1. zirconium nitride ZrN (Fm$\bar{3}$m), carbon atoms randomly occupying nitrogen lattice sites, c = 5.8/100 per lattice site, or 12% relative to N sites only: LDA on PBEsol geometries density of states at the Fermi level 0.34 states/(eV atom)